At the DFT (r2SCAN) level, a gallium substitutional on silicon complexed with the silicon vacancy in 4H-SiC (at the h site of Si and the k site of Si, spin moment 3 μB in charge state -2 and 2 μB in charge state -3) (remark: the spin is unsure; the pair isn't bound at some charges; such values missed their lab check) shows a 0 K emission peak width (FWHM) for capture of a VBM hole by the -3 charge state of 0.37 eV.